Simulation summary

According to PBEsol, Ba4ClIN2 (R-3m) has an incompressibility of 43 GPa.
According to BLYP, SnSi6C (P-42m) has an incompressibility of 77 GPa.
According to PBEsol, Al2CuTi (P4/mmm) has an incompressibility of 125 GPa.
At the PET-OMat-S (machine-learned potential) level, Lu2Ni3Ru (R-3m) shows an incompressibility of 140 GPa.
At the r2SCAN level, AgCu4Sn (F-43m) shows an incompressibility of 124 GPa.
According to PET-OMat-S (machine-learned potential), MoCdInF6 (P312) has an incompressibility of 28 GPa.
According to PET-MAD-S 1.6 (machine-learned potential), Rb3AuI2 (I4/mmm) has an incompressibility of 10 GPa.
At the PBEsol level, AlAsBGa2Sb3 (Pm) shows an incompressibility of 63 GPa.
At the PET-MAD-S 1.6 (machine-learned potential) level, TaV4 (R-3m) shows an incompressibility of 149 GPa.
According to PET-OMAD-S (machine-learned potential), La3Au3Bi2SbH3 (R3) has an incompressibility of 65 GPa.
According to PBEsol, PbSn4Te5 (R-3m) has an incompressibility of 47 GPa.
At the PBEsol level, AlCuPtRu (Pmmm) shows an incompressibility of 225 GPa.